BaMo6Se8 (No. 148) by DFT-r2SCAN -> worst-axis ρ0λ 70.6 ×10⁻¹⁶ Ω m²
Pt2CoAl (No. 139) by DFT-r2SCAN -> CIE L* 80, CIE a* -1, color parameter b* 2, chroma in the CIE L*a*b* colour space 2
LaB (Cmcm) by r2SCAN+rVV10 (remark: metallic, and in good metals electrons carry most of the heat) -> ratio of bulk modulus to shear modulus 2.56, speed of longitudinal sound waves 3.70 km/s, transverse acoustic velocity 1.87 km/s, mean sound velocity vm 2.10 km/s, θD 223 K, minimum lattice thermal conductivity 0.53 W/(m·K)
LiTl2IrO6 (No. 12) by DFT-r2SCAN -> net magnetic moment μ 0.19 μ_B/atom